First-principles data

formula  symmetry  case  functional  remark  magnetization M [μB/atom]
Sr2ZrVO6  P4/mmm  +1.5% biaxial strain parallel to (001)  GGA-PBE  -  0.10
FeCoF4  Cmmm  -0.8% uniaxial strain along [010]  HSE06 hybrid DFT  -  0.17
LiMg2Mn3O8  R3m  -  GGA-PBEsol  -  0.57
Mn3Co3Pt2  P4mm  +2% biaxial strain in the (001) plane  DFT-LDA  not the ground state  2.02